According to DFT-r2SCAN, an O atom (neighbours Ga at 1.87 Å (which has 4 O), In at 2.11 Å (4 O), In at 2.13 Å (5 O); 3.18 Å from the defect) at an O vacancy (charge +1; the missing O was bonded to 3 In and 1 Ga; nearest metals In at 2.0 Å, In at 2.3 Å, In at 2.5 Å, Ga at 2.7 Å and Zn at 3.5 Å) in low-density amorphous InGaZnO4 (4.75 g/cm³) (remark: not checked against measurements; a learned potential made the glass; this form is never the stable one in HSE06) has an isotropic ¹⁷O hyperfine constant a_iso of -38.2 MHz, a principal value of A(¹⁷O) with the smallest magnitude of -25.5 MHz, a principal ¹⁷O hyperfine coupling constant of intermediate magnitude of -25.8 MHz and a principal ¹⁷O HFCC (largest in magnitude) of -63.3 MHz.